vdW-DF3-opt1 run on WPdSi (Pnma, No. 62) finished: cell volume per atom = 14 Å3/atom
MACE-MPA-0 (machine-learned potential) run on Sn3Sc2Se6 (P-31m, No. 162) finished: cell volume per atom = 28 Å3/atom
r2SCAN run on NiVO4 (Imma, No. 74), (001) in-plane biaxial strain of +2.4%, no out-of-plane cell relaxation finished: maximum site-projected spin moment = 0.940 μ_B, E_strain = 18.70 meV atom⁻¹, mean in-plane stress (negative in compression) = 12.43 GPa
PBE0 run on NaLiWO4 (I-4, No. 82) finished: calculated bandgap energy = 7.4 eV
BLYP+D3(BJ) run on PNO2F6 (C2/m, No. 12), (001)-plane biaxial strain: +1% (remark: doubtful) finished: directional harmonic mean hole mass ⟨1/mh*⟩⁻¹ = 7.518 m0
TASK run on layered hexagonal MgMoN2, +1% axial strain in the [11-20] direction finished: me* = 0.56 m0
HLE16 run on MgZrSi2O7 (C2, No. 5) finished: directional harmonic mean hole mass ⟨1/mh*⟩⁻¹ = 3.433 m0
LDA run on RbIBr6 (R-3m) finished: lowest photon energy hν with α ≥ 10 μm⁻¹ = 0.923 eV, optical reflectivity at a wavelength of 589 nm = 55.99 %, refractive index n (λ = 589 nm) = 1.313, imaginary part of the refractive index at 589 nm = 2.566, refractive index n (λ = 193 nm) = 2.023, imaginary part of the refractive index at 193 nm = 0.296
TPSS run on K2Na3Br5 (C2/m, No. 12) (remark: doubtful: it includes the strain energy of another functional's geometry) finished: enthalpy of formation = -1.7 eV atom⁻¹
HSE12 run on PbSiN2 (I-42d, No. 122), at the lattice parameters of CaSiN2 finished: calculated bandgap energy = 1.2 eV
MACE-MPA-0 (machine-learned potential) run on ScPt2Ga (Cmcm, No. 63) finished: cell volume per atom = 17 Å3/atom
r²SCAN+rVV10 run on RuW3Ni2Cu2Al8 (Fmmm, No. 69) finished: calculated bandgap energy = 0.0 eV
PET-OMat-S (machine-learned potential) run on Ca2VO4 (I4/mmm, No. 139) finished: cell volume per atom = 13 Å3/atom
PBEsol run on Au6Sn5 (C2/c) finished: cell volume per atom = 22 Å3/atom
PET-OMAD-S (machine-learned potential) run on SrCaCu2As2 (P-3m1, No. 164), +0.75% axial strain in the [0001] direction finished: cell volume per atom = 21 Å3/atom
r2SCAN run on Ti3Mg5 (Pmmm, No. 47) finished: density of electronic states g(E) within roughly 0.2 eV on either side of the Fermi level = 0.611 states/eV per atom, electron spin polarization in an energy window around EF = 6.14 %, maximum site-projected spin moment = 0.886 μ_B